{"formula": "Cu (copper)", "sg": "#225", "case": "O adatom on the (111) surface, unreconstructed, with the A step (close-packed, with a square microfacet), on the vicinal (557) surface with terraces 12.4 Å wide, one O per 7.6 Å of step, with O at the step, in an hcp hollow, bonded to 2 Cu of the step's edge and 1 Cu of the terrace", "xc": "r²SCAN+rVV10 on rescaled PBEsol geometries", "remark": "not checked against measurements", "E − E(most stable terrace site) [eV]": -0.21}